gas-phase dissociative electron attachment e⁻ + nOctSH → CH3CH2CH2CH2CH2CH2CH2 + CH2SH⁻, parent molecule: 1-octanethiol / PBE0-D3(BJ)//ωB97X-D3(BJ) (remark: not checked against measurements) / thermochemical threshold energy at 0 K 2.94 eV
beta-Si₃N₄ (0001) surface bearing 6.0 NH₂ and 6.0 NH per nm², etch step (*N)2(*NH)Si(NH2) + HI(g) → (*N)2(*NH)SiI + NH3(g) (HI replacing NH2), surface unit cell of 1.50 nm² / HSE06-D3(BJ)//r²SCAN+rVV10 (remark: r2SCAN+rVV10 missed its lab check on barriers; a higher saddle may lie on the way; the saddle covers only a later part of the step; the saddle may be that of another motion) / activation barrier (from the start of the path) 2.04 eV / transition-state energy (relative to the separated reactants) 0.65 eV
pristine Cu(111) against a methylated amorphous SiO₂ model of SiOCH bearing 2.8 Si-CH₃ and 1.4 OH groups per nm², initial uptake of pentakis(dimethylamido)tantalum after the inhibitor butanethiol (100 Pa; a full layer wherever it stays), p_precursor = 10 Pa / transition-state theory on optB88-vdW//r²SCAN+rVV10 (no better than guessing on published processes) (remark: r2SCAN+rVV10 missed its lab check on sticking probabilities; first steps on ideal surfaces, not a film's selectivity; one patch of a glass that a learned potential made; the limits are for a further step that takes 1 s or no time; the slab may have a lower form; this approach missed its lab check on selectivity; uptake on Cu(111) is rough) / lower limit of log10 of the uptake rate on Cu(111) over that on SiOCH (150 °C) -39.8 / lower limit of log10 of the uptake rate on Cu(111) over that on SiOCH (250 °C) -35.8 / upper limit of log10 of the uptake rate on Cu(111) over that on SiOCH (150 °C) -29.1 / upper limit of log10 of the uptake rate on Cu(111) over that on SiOCH (250 °C) -24.6
reaction Fe(CO)₃(OH₂)(g) → Fe(CO)₂(OH₂)(g) + CO(g) / r²SCAN-D4//ωB97X-D3(BJ) (remark: not checked against measurements) / bond dissociation energy at 0 K 1.78 eV
monolayer MoS₂ with 11.5 F per nm² adsorbed, reaction 1/2 F2(g) → F(surface), surface unit cell of 1.40 nm² / HSE06//r²SCAN+rVV10 (remark: not checked against measurements; a rebuilt layer, which a real surface needn't reach; its electronic state is in doubt) / mean reaction energy (from zero up to this coverage) -1.69 eV / mean reaction energy (from 5.7 per nm² up to this coverage) -1.76 eV
clean molybdenum (110) surface, reaction Ta(NMe2)5 → TaC8H24N4* + C2H6N* (Ta(NMe2)5 = pentakis(dimethylamido)tantalum), 1.12 nm² surface unit cell / RPBE//r²SCAN+rVV10 (remark: r2SCAN+rVV10 missed its lab check on barriers; the adsorbed molecule has a nearly broken bond; the saddle may be that of another motion) / activation barrier (from the adsorbed state) 0.28 eV
a-InGaO (In:Ga = 1:5), Ga atom (bonded to 5 O; 3.03 Å from the defect) at interstitial H (charge -1; as H on metal; nearest metals Ga at 1.6 Å, In at 2.5 Å, Ga at 3.0 Å, Ga at 3.2 Å and Ga at 3.5 Å) / r2SCAN (remark: not checked against measurements; a learned potential made the glass; usually not the lowest form at this charge; without the cell's charged background, about 0.2 eV higher per unit of positive charge; with the core hole its sign may differ) / initial-state Ga 1s binding-energy shift (relative to its element's mean in the defect-free film) -0.15 eV / initial-state Ga 1s binding-energy shift (relative to the same atom without the defect) -0.17 eV
pristine GaP (110) facet / PBEsol ΔSCF on r²SCAN+rVV10 geometries / core-level P 2p3/2 binding energy (interior line, about 4 Å deep, from the vacuum level, calibrated to one measured line) 133.90 eV
gas-phase reaction GaCl2(OiPr) → GaHCl2 + Me2CO / r²SCAN-D4//PBE0-D3(BJ) (remark: not checked against measurements) / reaction enthalpy at 298 K 92.2 kJ/mol
gaseous Mn(MeCp)(CO), name: carbonyl(methylcyclopentadienyl)manganese / binary-encounter-Bethe (BEB) theory on Hartree-Fock orbitals with an ωB97M-V threshold (remark: not checked against measurements; Hartree-Fock's electronic state may differ from DFT's) / total electron-impact ionization cross section at 8 eV 0.231 Å² / total electron-impact ionization cross section at 10 eV 0.879 Å² / total electron-impact ionization cross section at 12 eV 1.79 Å² / total electron-impact ionization cross section at 15 eV 3.12 Å² / total electron-impact ionization cross section at 20 eV 6.59 Å² / total electron-impact ionization cross section at 30 eV 12.3 Å²
low-density non-crystalline InGaZnO₄ (mass density 4.75 g/cm³), O atom (neighbours Ga at 1.85 Å (which has 4 O), Ga at 1.89 Å (3 O), In at 2.21 Å (5 O), In at 2.58 Å (5 O); 3.02 Å from the defect) at interstitial H (charge -1; as H on metal; nearest metals Ga at 1.5 Å, Ga at 3.2 Å and In at 4.0 Å) / r2SCAN (remark: such values missed their lab check; a learned potential made the glass; usually not the lowest form at this charge; the sign means little, as η is near 1) / quadrupole coupling C_Q of ¹⁷O -3.24 MHz / field-gradient asymmetry η 0.94
interstitial H near the interface of nitrided SiO2 on the polar faces of 4H-SiC, 4.9 Å into the 4H-SiC from interface 1, the Si face, (0001), of 4H-SiC against nitrided SiO2, bonded to 1 C + 1 Si at charge +1, bonded to 2 Si at charge -1 / HSE06 (remark: one site in one model; its depth differs with its charge; this method missed its lab check) / transition level above valence band of 4H-SiC (+1/-1) 1.97 eV / transition level below conduction band of 4H-SiC (+1/-1) 1.17 eV / transition level above valence band of amorphous SiO2 (+1/-1) 4.47 eV / transition level below conduction band of amorphous SiO2 (+1/-1) 3.00 eV